Compound, System, Functional, Remark, Result
amorphous phase of In-Ga-Zn-O with 3:2:1 cation stoichiometry, "Ga atom (bonded to 4 O; 2.44 Å from the defect) at an O vacancy holding one H (charge -1; as H on metal; the missing O was bonded to 3 In and 1 Ga; nearest metals Ga at 1.6 Å, In at 1.7 Å, In at 2.3 Å, In at 2.5 Å and Ga at 3.7 Å)", r²SCAN, "such values missed their lab check; a learned potential made the glass; it may ionize in a larger cell; metals trap two of the electrons, and in HSE06 such forms are almost never as stable as charge +1", quadrupole coupling C_Q of ⁷¹Ga -19.0 MHz; field-gradient asymmetry η 0.23
amorphous In-Ga oxide (In:Ga = 1:5), "Ga atom (bonded to 4 O at 1.79 to 1.95 Å), defect-free, quenched sample 1", LAK on r2SCAN geometries, such values missed their lab check; a learned potential made the glass, quadrupole coupling C_Q of ⁷¹Ga 27.0 MHz